When Zn₃BeTe₄ (space group P4̄3m) is calculated with HSE06+D3, the net magnetization is 0.00 μ_B/atom.
We ran DFT-HSE06 on half-Heusler ZrPdSn and found that its calculated band-gap energy is 0.66 eV.
When Mg₃MnTe₄ (space group P4̄m2) is calculated with DFT-r2SCAN, the net magnetization is 0.00 μ_B/atom.
When gamma2-Mn₅Al₈ is calculated with DFT-r2SCAN, the rms electron velocity at the Fermi level is 1.85 10⁵ m/s, the Drude plasma frequency for E ∥ a is 1.67 eV, the plasma frequency ωp along b is 1.67 eV and the ωp,c is 1.50 eV.
We ran r2SCAN+rVV10 on a (105)-oriented surface of Y₅Sb₄Se (space group Immm) and found that its γ_surf is 0.71 J m-2.
We ran DFT-r2SCAN on a (0001)-oriented surface of Tm₅In₃ (space group P6₃/mcm) and found that its work function φ is 3.15 eV.
We ran DFT-r2SCAN on Ga₂VO₄ (space group Imma) and found that its ΔHf is -2.14 eV/atom.
When CsDyZnSe₃ (space group Cmcm) is calculated with DFT-r2SCAN, the ΔHf is -1.67 eV/atom.